First-principles data

cesium zinc borate fluoride (R32)
functional: HSE
remark: relaxed again to a c axis 12% longer than its try's
K$_{HSE06}$: 31 GPa
shear modulus (HSE06): 17 GPa
elastic modulus E at the HSE06 level: 43 GPa

CsCuO2 (Cmcm)
functional: HSE
K$_{HSE06}$: 33 GPa
shear modulus (HSE06): 13 GPa
elastic modulus E at the HSE06 level: 35 GPa